According to DFT-PBE, RuTiSi (Pnma) has an a-axis lattice constant of 6.101 Å, a b lattice parameter of 3.957 Å and a c of 7.242 Å.

At the DFT-r2SCAN level, P substituting for S (site 3 of 4) in 8H-ZnS (P63mc) (12.5% P) shows an a-axis lattice constant of 3.786 Å, a c of 25.22 Å, an average bond length at the dopant site (4 nearest neighbors) of 2.375 Å and a per-atom volume change ΔV/V0 of 0.063 %.

In the lab, Ti (P63/mmc) shows a = 2.951, c = 4.679 Å and a density of 4.5 g/cm³ (α, hexagonal). At the DFT-PBEsol level, hexagonal close-packed titanium shows an a-axis lattice constant of 2.901 Å, a c of 4.589 Å, a density ρ of 4.755 g/cm³, a nearest-neighbor distance averaged over all atoms of 2.841 Å and a shortest nearest-neighbor distance of 2.841 Å.

According to rev-vdW-DF2, W2S3Te (P3m1) has an a-axis lattice constant of 3.256 Å and a c of 12.82 Å.

At the DFT-PBEsol level, Cd6Se5Te (P3m1) shows an a-axis lattice constant of 4.348 Å and a c of 21.33 Å.

At the DFT-PBEsol level, a (11-20)-oriented film of KCsBr2 (≈7-Å-thick layer) shows an a-axis lattice constant of 8.154 Å, a b lattice parameter of 8.375 Å, a nearest-neighbor distance averaged over all atoms of 3.227 Å and a thickness between the outermost atoms of 4.903 Å.

According to DFT-PBEsol, LuTiN2 (P4/mmm) has an a-axis lattice constant of 3.165 Å and a c of 4.440 Å.

According to DFT-PBE, a Se-for-Br substitution (Se(Br)) in Li4Cl3Br (Cmmm) (on 1 of 4 sublattice sites) has an a-axis lattice constant of 7.478 Å, a b lattice parameter of 10.57 Å, a c of 3.632 Å, an average bond length at the dopant site (6 nearest neighbors) of 2.660 Å and a per-atom volume change ΔV/V0 of -0.271 %.

According to DFT-PBE, a Ni-for-Cu substitution (Ni(Cu)) in CuNaSe (Cmme) (doped at 1 in 8, biaxially strained by +0.8% in the (110) plane) has an a-axis lattice constant of 5.732 Å, a b lattice parameter of 5.853 Å, a c of 6.953 Å, an average bond length at the dopant site (12 nearest neighbors) of 2.841 Å and a per-atom volume change ΔV/V0 of -0.394 %.

According to DFT-PBEsol, GaInZnTe4 (I-4) has an a-axis lattice constant of 5.970 Å and a c of 12.14 Å.

At the DFT-PBEsol level, W3GeSi5 (Fmm2) shows an a-axis lattice constant of 4.555 Å, a b lattice parameter of 13.67 Å and a c of 7.872 Å.

According to DFT-PBEsol, YScN2 (P4/mmm) has an a-axis lattice constant of 3.314 Å, a c of 4.672 Å, a density ρ of 5.239 g/cm³, a nearest-neighbor distance averaged over all atoms of 2.336 Å and a shortest nearest-neighbor distance of 2.336 Å.

At the DFT-PBEsol level, a Si-for-Al substitution (Si(Al)) in Al2CuCo (P4/mmm) (on 1 of 16 sublattice sites) (remark: doubtful: the cells may be in different spin or electronic states, so their differences needn't come from the stated change) shows an a-axis lattice constant of 2.849 Å, a c of 5.912 Å, an average bond length at the dopant site (14 nearest neighbors) of 2.645 Å and a per-atom volume change ΔV/V0 of -0.309 %.

According to DFT (LDA), Te substituting for Se in CdZnSSe (R3m) (1 in 7) has an a-axis lattice constant of 4.031 Å, a c of 19.77 Å, an average bond length at the dopant site (4 nearest neighbors) of 2.623 Å and a per-atom volume change ΔV/V0 of 1.552 %.

At the DFT-PBEsol level, an Al-for-Si substitution (Al(Si)) in Mg2GeSiN4 (Pc) (on 1 of 4 sublattice sites) shows an a-axis lattice constant of 5.092 Å, a b lattice parameter of 5.443 Å, a c of 8.300 Å, an average bond length at the dopant site (4 nearest neighbors) of 1.868 Å and a per-atom volume change ΔV/V0 of 1.457 %.

At the DFT-PBE level, Ga2SbBi (I-42d) shows an a-axis lattice constant of 6.332 Å, a c of 12.65 Å, a density ρ of 6.155 g/cm³, a nearest-neighbor distance averaged over all atoms of 2.722 Å and an average distance from Ga to its 4 nearest neighbors of 2.742 Å.